DFT results

Compound & Space group & System & Method & Remark & Result \\
\hline
SiC & P6₃mc & substitutional P on the C site at the (5,3) triple Shockley stacking fault on the (0001) plane, 4H polytype, Zhdanov symbol read towards the Si-terminated face, charge state q = +1 & HSE06 on r2SCAN geometries (VASP) & not checked against measurements; uncertain by about 0.01 eV from the potential step across the fault & energy change on moving the guest from a bulk cubic site on its lower-energy side of the polar fault to the site nearest the fault plane (negative if bound) 0.228 eV; energy change on moving the guest from a bulk cubic site on its lower-energy side of the polar fault to the lowest-energy site near the fault (negative if bound) 0.100 eV \\
4H-SiC/SiO₂ heterostructure formed on the polar faces (model no. 2) & - & Si atom (bonded to 3 C at 1.98 to 2.00 Å; 0.0 Å from the defect's centre; 0.5 Å into the 4H-SiC from the interface at the Si face (0001) of 4H-SiC) at a Si dangling bond (backed by three C) (charge -1; 0.5 Å into the 4H-SiC from the interface at the Si face (0001) of 4H-SiC) in a stack & HSE06 & one small model of the interface & ground-state IAO charge of Si 0.30 e \\
first transition state in the aqueous cleavage of the Si-O bond of Si(CH3)-O at a corner of the cage Si4O6, whose other corners bear H (a cluster model of a low-k organosilicate) by HF & - & 3 further explicit waters, etchant at 1 mol/L, associative path; at this point: Si-F forms and H transfer & ωB97M-V/SMD//B3LYP-D4 & - & Wiberg bond order (WBO) of the silicon–oxygen bond to the leaving group 0.66; q_IAO(central Si) 1.78 e; partial charge on the leaving oxygen from intrinsic atomic orbital analysis -0.99 e; forming-bond Si–F Wiberg index 0.19 \\
Si & Fd3̄m & Au substituting for Si at the Lomer dislocation, Burgers vector 1/2⟨110⟩, line along ⟨110⟩, glide plane (001), core structure: 5/7 ring, one defect per 15.4 Å of line & r2SCAN & this method missed its lab check; the crystal between the cell's cores is strongly sheared & segregation energy from the bulk (charge state 0) to the dislocation core (charge state -1), Fermi level at mid-gap, sign chosen so that positive means attraction 1.17 eV; dislocation binding energy of the defect with charge +1, positive if attractive 1.09 eV; dislocation binding energy of the defect with charge 0, positive if attractive 1.08 eV; dislocation binding energy of the defect with charge -1, positive if attractive 1.28 eV \\
the second transition state in the aqueous cleavage of the Si-O bond of Si(NHSiH3)2(OH)-OSiH3 (a cluster model of silicon oxynitride) by HF with H3O⁺ & - & 3 further explicit waters, etchant at 1 mol/L, its parts already together, associative path; at this point: H transfer & B3LYP-D4/C-PCM & - & Si-O bond distance (bond to the leaving group) 1.647 angstrom; imag. freq. (abs. value) 912 cm⁻¹ \\
amorphous In-Zn-O with In:Zn = 2:1 & - & O atom (neighbours In at 2.13 Å (which has 4 O), In at 2.14 Å (5 O), In at 2.20 Å (6 O), In at 2.23 Å (6 O); 3.53 Å from the defect) at an O vacancy holding one H (charge 0; as H on metal; the missing O was bonded to 2 In and 1 Zn; nearest metals In at 2.0 Å, In at 2.0 Å, Zn at 3.0 Å, Zn at 3.3 Å and In at 3.7 Å) & LAK on r2SCAN geometries & a learned potential made the glass; it may ionize in a larger cell; this form is never the stable one in HSE06 & spin-up minus spin-down s-electron count in the atomic PAW sphere 0.005 electrons; p contribution to the atom's net spin in its projector augmented-wave (PAW) sphere 0.055 electrons \\
the gas-phase reaction SiI2(CH3)2 → SiI(CH3)2 + I & - & - & a collision-limit estimate on r2SCAN-D4//PBE0-D3(BJ) with Lindemann falloff & not checked against measurements & log10 of the upper limit to the rate constant in s⁻¹ at 300 °C in 100 Pa of N₂ -10.4 \\
polar orthorhombic (Pca21) ZrO2 with Y on 12.5% of the cation sites and compensating vacancies on 3.12% of the O sites, with the dopants filling adjacent cation planes in turn, normal to the polar phase's c axis & - & stress-free, Zr28Y4O62 cell & r2SCAN & the polar phase is strongly distorted; linear only in small fields & mean static dielectric constant at fixed strain 30.9; static dielectric tensor component ε_11 at fixed strain, with 1 along the long axis a 22.7; static relative permittivity ε_r along the b axis at constant strain 30.2; static dielectric constant along the polar c axis at fixed strain 39.8 \\